| compound | case | method | remark | result |
|---|---|---|---|---|
| gaseous V(tBu)Cl3 | name: (tert-butyl)trichlorovanadium | B2GP-PLYP-D3(BJ)//ωB97X-D3(BJ) | not checked against measurements; spin-contaminated | vertical electron affinity 2.75 eV; adiabatic electron affinity (the anion is rearranged) 3.42 eV; anion vertical detachment energy (the anion is rearranged) 3.99 eV |
| gaseous PdCp(NH2) | name: amido(cyclopentadienyl)palladium | CCSD(T)//ωB97X-D3(BJ) | not checked against measurements | vertical electron affinity 0.91 eV; adiabatic electron affinity (the anion is rearranged) 1.49 eV |
| gaseous Co(vtms)(CO)(NO) | name: carbonyl(nitrosyl)(vinyltrimethylsilane)cobalt | r2SCAN-D4//ωB97X-D3(BJ) | not checked against measurements; the double hybrid and the other functionals disagree | vertical electron affinity 1.01 eV; adiabatic electron affinity 1.24 eV |
| gaseous VCl3(NHtBu) | name: (tert-butylamido)trichlorovanadium | B2GP-PLYP-D3(BJ)//ωB97X-D3(BJ) | not checked against measurements; spin-contaminated | vertical electron affinity 2.93 eV; adiabatic electron affinity 3.48 eV |